DFT results

According to PET-OMat-S+D3(BJ) (machine-learned potential), a neutral As-on-Sb antisite (site 1 of 3) in InGa5As3Sb3 (Pmm2) (24-atom cell, from the pure elements) has a formation energy of -0.41 eV.
At the MACE-MPA-0 (machine-learned potential) level, B<sub>i</sub> (q = 0) in LaHfP<sub>2</sub> (R-3m, rhombohedral) (relative to the pure elements, supercell of 28 atoms) shows a formation energy of 1.92 eV.
According to r2SCAN, a neutral Pb vacancy in Pb2AuI7 (P-1) (30-atom cell, from the pure elements) has a formation energy of 3.17 eV.
According to r²SCAN+rVV10, v<sub>Mg</sub> (q = 0) (site 1 of 5) in CaMg<sub>14</sub>Zr (P4/mmm, tetragonal) (relative to the pure elements, supercell of 32 atoms) (remark: doubtful: it includes the strain energy of another functional's geometry) has a formation energy of 1.22 eV.
At the r2SCAN level, a neutral Al vacancy (site 1 of 2) in InAl3N4 (Amm2) (32-atom cell, from the pure elements) shows a formation energy of 9.12 eV.
According to r2SCAN, a neutral Fe vacancy (site 1 of 3) in Fe5Co6Ga (Immm) (24-atom cell, from the pure elements) has a formation energy of 3.22 eV.
According to LDA, a neutral Li interstitial in AlCl3 (R-3) (32-atom cell, Al-rich) (remark: doubtful: it includes the strain energy of another functional's geometry) has a formation energy of 0.50 eV.
At the PBEsol level, v<sub>Ti</sub> (q = 0) (site 1 of 2) in Ti<sub>2</sub>GaGe<sub>3</sub> (Amm2, orthorhombic) (relative to the pure elements, supercell of 54 atoms) shows a formation energy of 2.84 eV.
At the SevenNet-l3i5 (machine-learned potential) level, v<sub>Co</sub> (q = 0) in cobalt cyanamide (P6<sub>3</sub>/mmc, hexagonal) (relative to the pure elements, supercell of 32 atoms) shows a formation energy of -0.54 eV.
According to LDA, v<sub>Ni</sub> (q = 0) (5-fold site) in La<sub>2</sub>Ni<sub>3</sub>Zn<sub>5</sub> (P-4m2, tetragonal) (relative to the pure elements, supercell of 30 atoms) (remark: doubtful: it includes the strain energy of another functional's geometry) has a formation energy of 0.95 eV.
According to LDA, v<sub>Ge</sub> (q = 0) (site 4 of 8) in Ge<sub>8</sub>SSe<sub>6</sub>Te (P1, triclinic) (relative to the pure elements, supercell of 32 atoms) (remark: doubtful: it includes the strain energy of another functional's geometry) has a formation energy of 0.77 eV.
At the HSE06 level, a neutral S vacancy (site 5 of 5) in Mg2Pb2SnS5 (R3m) (30-atom cell, from the pure elements) shows a formation energy of 2.64 eV.
According to HSE06, v<sub>Pd</sub> (q = 0) (7-fold site) in Ca<sub>3</sub>Pd<sub>7</sub>Ag<sub>2</sub> (C2/m, monoclinic) (relative to the pure elements, supercell of 36 atoms) (remark: doubtful: it includes the strain energy of another functional's geometry) has a formation energy of 1.46 eV.
At the PBEsol level, v<sub>Sn</sub> (q = 0) (site 2 of 5) in Au<sub>4</sub>AgCu<sub>2</sub>Sn<sub>5</sub> (P3m1, trigonal) (relative to the pure elements, supercell of 36 atoms) (remark: doubtful) shows a formation energy of 1.36 eV.
At the r²SCAN+D3(BJ) level, Cd<sub>i</sub> (q = 0) in Cd<sub>2</sub>Zn<sub>4</sub>S<sub>5</sub>Se (Cm, monoclinic) (relative to the pure elements, supercell of 36 atoms) shows a formation energy of 3.52 eV.
At the TM level, Te<sub>Se</sub> (q = 0) (site 2 of 2) in Hg<sub>2</sub>SeTe (R3m, rhombohedral) (relative to the pure elements, supercell of 32 atoms) (remark: doubtful: it includes the strain energy of another functional's geometry) shows a formation energy of 0.05 eV.
According to HSE06, P<sub>i</sub> (q = 0) in Ga<sub>8</sub>P<sub>7</sub>As (Fmm2, orthorhombic) (relative to the pure elements, supercell of 32 atoms) (remark: doubtful: it includes the strain energy of another functional's geometry) has a formation energy of 4.16 eV.
According to HSE06, a neutral S-on-Se antisite (site 1 of 3) in Ge2SSe (P3m1) (48-atom cell, from the pure elements) (remark: doubtful: it includes the strain energy of another functional's geometry) has a formation energy of -0.04 eV.
According to MS-B86bl, a neutral Te interstitial in Cd2Zn4SeTe5 (P3m1) (36-atom cell, from the pure elements) (remark: doubtful: it includes the strain energy of another functional's geometry) has a formation energy of 2.19 eV.
According to r2SCAN, Sc<sub>Ca</sub> (q = 0) in CaScAu<sub>4</sub>Al<sub>2</sub> (R-3m, rhombohedral) (relative to the pure elements, supercell of 32 atoms) has a formation energy of -0.06 eV.
At the r2SCAN level, v<sub>Gd</sub> (q = 0) (20-fold site) in GdCo<sub>4</sub>B (P6/mmm, hexagonal) (relative to the pure elements, supercell of 36 atoms) shows a formation energy of 2.66 eV.
At the r²SCAN+D3(BJ)-ATM level, v<sub>Al</sub> (q = 0) in Ti<sub>2</sub>Cu<sub>3</sub>Al (P6<sub>3</sub>/mmc, hexagonal) (relative to the pure elements, supercell of 36 atoms) shows a formation energy of 3.10 eV.
At the AM05 level, v<sub>Ga</sub> (q = 0) in Mo<sub>6</sub>PtGa (Pm-3, cubic) (relative to the pure elements, supercell of 32 atoms) (remark: doubtful: it includes the strain energy of another functional's geometry) shows a formation energy of 4.08 eV.
According to PBEsol, Zr<sub>Bi</sub> (q = 0) in Zr<sub>6</sub>RuBi<sub>2</sub> (P31m, trigonal) (relative to the pure elements, supercell of 27 atoms) has a formation energy of 1.91 eV.
At the optB88-vdW level, v<sub>In</sub> (q = 0) (site 4 of 4) in In<sub>8</sub>As<sub>7</sub>Sb (R3, rhombohedral) (relative to the pure elements, supercell of 32 atoms) (remark: doubtful: it includes the strain energy of another functional's geometry) shows a formation energy of 1.46 eV.
According to HSE06, Ga<sub>Sb</sub> (q = 0) (next to 3 Al and 1 Ga) in GaAl<sub>2</sub>Sb<sub>3</sub> (P2, monoclinic) (relative to the pure elements, supercell of 24 atoms) (remark: doubtful: it includes the strain energy of another functional's geometry) has a formation energy of 2.27 eV.
At the r²SCAN+SOC level, a neutral Ge vacancy (site 1 of 5) in Ge5Si5C2 (P1) (48-atom cell, from the pure elements) (remark: doubtful: it includes the strain energy of another functional's geometry) shows a formation energy of 0.29 eV.
At the r2SCAN level, a neutral Pb-on-Se antisite (next to 2 Cd and 4 Sn) in PbCdSn2Se4 (Pmmm) (32-atom cell, from the pure elements) (remark: doubtful) shows a formation energy of 2.11 eV.
At the r2SCAN level, B<sub>Fe</sub> (q = 0) in Ti<sub>2</sub>FeRh<sub>5</sub>B<sub>2</sub> (P4/mbm, tetragonal) (relative to the pure elements, supercell of 40 atoms) shows a formation energy of 0.07 eV.
At the MACE-MPA-0 (machine-learned potential) level, v<sub>Rh</sub> (q = 0) in TaRh (P4/nmm, tetragonal) (32-atom simulation cell, Rh-rich chemical potentials) shows a formation energy of 2.00 eV.
According to PBEsol, Hf<sub>Zr</sub> (q = 0) in HfZrTa<sub>4</sub> (F-43m, cubic) (relative to the pure elements, supercell of 24 atoms) has a formation energy of 0.03 eV.
At the N12 level, v<sub>Sn</sub> (q = 0) (site 1 of 3) in La<sub>2</sub>AgAu<sub>3</sub>Sn<sub>4</sub> (P-4m2, tetragonal) (relative to the pure elements, supercell of 30 atoms) (remark: doubtful: it includes the strain energy of another functional's geometry) shows a formation energy of 1.37 eV.